First-principles data

| Compound | System | Theory | Remark | Result |
|---|---|---|---|---|
| the gas-phase dissociative electron attachment e⁻ + BH2(OMe) → BH2 + OCH3⁻ | - | B2GP-PLYP-D3(BJ)//ωB97X-D3(BJ) | not checked against measurements | thermochemical onset at 0 K 4.46 eV |
| perovskite phase of AgTaO3 | fully relaxed, R-3c, pseudocubic setting, a ≤ b ≤ c | r2SCAN+rVV10 | - | unit-cell dimension a 3.916 Å; b 3.916 Å; c lattice parameter 3.917 Å; formula unit volume Vfu 60.05 Å3 |
| an isolated pair of neutral In and Pb atoms | lowest electronic state found | scalar-relativistic r2SCAN | - | HOMO level at 0.4 Å separation -3.99 eV; HOMO level at 0.45 Å separation -2.86 eV; HOMO level at 0.5 Å separation -2.84 eV; HOMO level at 0.6 Å separation -3.05 eV; HOMO level at 0.7 Å separation -2.52 eV; HOMO level at 0.8 Å separation -1.58 eV |
| gaseous SnFCl2 | name: dichlorofluorotin | r2SCAN-D4//ωB97X-D3(BJ) | not checked against measurements | vertical ionisation energy (VIE) 9.99 eV; first adiabatic ionization energy 9.15 eV; vertical electron affinity EA_v 3.21 eV; EA_ad 3.97 eV; vertical electron detachment energy of the anion 4.36 eV |
| gaseous MoCpBr⁺ | quartet, cation of: bromo(cyclopentadienyl)molybdenum | PBE0-D3(BJ)//ωB97X-D3(BJ) | the doublet is spin-contaminated, so the true gap may differ much | electronic energy of the doublet relative to the quartet 0.59 eV |
| 4H-SiC | point defect F_C, 4H crystal, +1 charged defect, F relaxes away from the C h-site | HSE06 | from a small supercell, whose images affect the defect strongly | closest F···Si contact distance among Si atoms adjacent to F or to its site before relaxation 1.75 Å; F–Si stretching force constant for the nearest Si among the neighbors of F and of its initial site 5.5 eV/Å²; d(F–Si) for the 2nd closest Si neighboring F or its starting site 1.83 Å; F–Si stretching force constant for the 2nd nearest Si atom among the neighbors of F and of its initial site 1.1 eV/Å²; closest F···C contact distance among C atoms adjacent to F or to its site before relaxation 2.46 Å; F–C stretching force constant for the nearest C among the neighbors of F and of its initial site 4.9 eV/Å² |
| gas-phase conversion of ScCl3 to Sc(CH3O)Cl2 via protonolysis by CH3OH with release of HCl | - | PBE0-D3(BJ)//ωB97X-D3(BJ) | the same calculation in ωB97M-V missed its lab check on transition metals' reaction enthalpies | 298 K reaction enthalpy 13.1 kJ mol⁻¹ |
| a-SiO2 (1 OH per 6 Si, Si36O75H6 supercell) | one Xe atom | r2SCAN on r2SCAN+rVV10 geometries | not checked against measurements; the glass is a bond-switching model | gas permeation barrier, taken as the maximum insertion energy along the easiest path through the glass with respect to the free gas (median of 5 supercells) 2.22 eV; activation energy for diffusion, from the most stable site to the top of the easiest path through the glass (median of 5 cells) 2.31 eV |
| SiGe (F-43m) with P on 0.926% of the Si sites (2.2×10²⁰ cm⁻³) | ordered alloy, periodic array of neutral dopants, at the undoped r2SCAN lattice, no spin-orbit coupling | TASK on r2SCAN geometries | not checked against measurements | change in VBM energy due to doping, with the host atom cores as reference -0.017 eV; spectral weight PKm(k) of the valence band edge state 99 %; P character of the VBM 0.4 %; CBM shift upon doping, with host-core alignment -0.030 eV; spectral weight retained by the conduction band edge 98 %; atom-projected weight of P at the conduction band edge EC 1.8 % |
| a-In–Ga–Zn–O with cation ratio In:Ga:Zn = 2:1:3 | O atom (neighbours Zn at 1.93 Å (which has 5 O), In at 2.03 Å (4 O), In at 2.08 Å (5 O); 3.21 Å from the defect) at an O vacancy (charge +1; the missing O was bonded to 1 In and 2 Zn; nearest metals Zn at 1.5 Å, In at 2.0 Å, Zn at 2.6 Å, Zn at 3.3 Å and Zn at 3.4 Å) | LAK on r2SCAN geometries | a learned potential made the glass; it may ionize in a larger cell; this form is never the stable one in HSE06 | s-projected atomic spin population (PAW sphere) 0.006 electrons; p-projected spin density integrated over the atomic PAW sphere 0.069 electrons |
| gaseous MoF(NH2)⁻ | quartet, anion of: amidofluoromolybdenum | PBE0-D3(BJ)//ωB97X-D3(BJ) | a ground state's spin is unsure | spin-state splitting E_sextet − E_quartet (no ZPE) -0.04 eV |
| gaseous GaCl(NMe2)2 | name: chlorobis(dimethylamido)gallium | ωB97X-D3(BJ) | - | ZPVE 4.534 eV |
| gas-phase ion-pair formation e⁻ + IrCp(CO)(OH2) → Ir(CO)(OH2)⁺ + Cp⁻ + e⁻ | - | r2SCAN-D4//ωB97X-D3(BJ) | not checked against measurements | thermochemical onset at 0 K 8.87 eV |
| C2H2 adsorbed on a free monolayer of MoS2 | coverage 0.72 per nm², intact | r2SCAN+rVV10 | - | change in vacuum level on adsorption -0.04 eV |
| hydroxylated monoclinic ZrO2 (-111) surface with a bridging OH density of 4.5 nm⁻² | reaction O-[C5H13O2Si]* + MoO2Cl2 → O-MoO2Cl* + [C5H13O2Si]Cl* at a full inhibitor layer of trimethoxy(propyl)silane (bound by Si(nPr)(OMe)3 + H* → SiC5H13O2* + CH4O; 2.3 per nm²), less one molecule per cell,, surface cell area 1.33 nm², p = 10 Pa | transition-state theory on rev-vdW-DF2//r2SCAN+rVV10 | not checked against measurements; the product can fall back, so it assumes a further step that takes 1 s; with estimated vibrations | log10 of the site-normalised net rate (s⁻¹) at 250 °C, parallel reactions not considered -9.5; log10 of the site-normalised net rate (s⁻¹) at 400 °C, parallel reactions not considered -7.5; log10 of the site-normalised net rate (s⁻¹) at 550 °C, parallel reactions not considered -8.3 |
| atomic Rh adsorbed on Rh(211) | - | rev-vdW-DF2 | this method missed its lab check | formation energy relative to Rh(s) 0.40 eV |
| decomposition of H2O* to OH* + H* over Al/Ni-terminated NiAl(110) in the presence of preadsorbed atomic oxygen (10.7 atoms/nm²) | A = 0.94 nm² | harmonic transition-state theory on r2SCAN+rVV10//rev-vdW-DF2 | the same calculation in rev-vdW-DF2 missed its lab check on clean surfaces' barriers; the barrier may be too high, as the path starts above the reactants' lowest state; the surface itself rearranges; any barrier to entering the layer is left out | common logarithm of the reaction probability per surface collision from the gas phase at 300 °C, layer blocking not included -0.1 |
| the gas-phase dissociation SiCl3(OSiH3)⁺ → SiCl2(OSiH3)⁺ + Cl | - | ωB97M-V//ωB97X-D3(BJ) | not checked against measurements | reaction energy for dissociation at 0 K 1.41 eV |
| M-phase (P21/c) HfO2 (001) film with 6 layers of metal ions and vacuum on both sides | 2×1 cell, bare, doped with 2 Gd for Hf and 1 O vacancy per 53 Å² cell, dopants in the middle layers | r2SCAN+rVV10 | not checked against measurements; the doped film is only metastable | energy to dissolve cubic bixbyite Gd2O3 in the host and precipitate monoclinic HfO2 0.831 eV per Gd; size of the change in the vacuum-level discontinuity caused by doping 0.52 eV |
| β-Si3N4(0001) with 6.0 NH2 and 6.0 NH per nm² | etch step (*N)2(*NH)Si(OH) + HF(g) → (*N)2SiF(OH)···*NH2 (HF adding across the Si-N back bond (to *NH)), 1.50 nm² cell | r2SCAN+rVV10 | - | ZPE correction to Ea (adsorbed state → TS) 0.03 eV; ZPE(TS) − ZPE(separated reactants) 0.11 eV; ΔZPE_ads (before reaction) 0.08 eV; zero-point energy correction to the reaction energy relative to the separated reactants 0.15 eV |
| polar o-HfO2 with 6.25% of the cations replaced by Al and 1.56% of the O sites left vacant as compensation | (111) film with εxx = εyy = +2% in the film plane, one Hf30Al2O63 SQS supercell, homogeneous reversal, former spacer layers carrying the polarization afterwards and former polar layers acting as spacers | r2SCAN+rVV10 | not checked against measurements; another path to the same state is lower | polarization switching barrier 55.7 meV per formula unit |
| germanium-doped ZrO2 in the polar Pca2_1 phase, Ge on 6.25% of cation sites | (001) film with εxx = εyy = -2% in the film plane, one Zr30Ge2O64 SQS supercell, homogeneous reversal, former spacer layers carrying the polarization afterwards and former polar layers acting as spacers | r2SCAN+rVV10 | - | volume per cation site (TS) 32.90 Å3; calculated band gap Eg (at the transition state) 4.43 eV |
| SiI2* on TiSi2(131) (C54 phase, Si/Ti termination, cell with a < b < c) | - | rev-vdW-DF2 | some starts fell apart, so it may be short-lived | shortest bond from adsorbate Si to surface Si 2.39 Å; minimum bond length from adsorbed-species silicon to surface titanium 2.55 Å; minimum bond length from adsorbed-species iodine to surface titanium 2.83 Å; length of the longest I-Si bond within the adsorbed species 2.65 Å |
| Si-I | point defect Er_Si, q = -1, with off-site relaxation of the erbium atom | PBEsol (partly with r2SCAN force constants) + T-matrix | not checked against measurements; from a small supercell, whose images affect the defect strongly; rough, as it relaxed to another structure than r2SCAN's; that move may be an artifact of one k-point; rough, as its distortion may be an artifact of one k-point | phonon-scattering resonance frequency f_res 1.1 THz |